Computed values

Q: What does GGA-PBEsol give for NaVO2 (C2/m) (+0.5% biaxial strain in the (001) plane)?
A: The net moment is 0.0 μB/atom.

Task: estimate the PBE+U result for Li4ScMn3O8 (C2/m).
Answer: net moment 0.2 μB/atom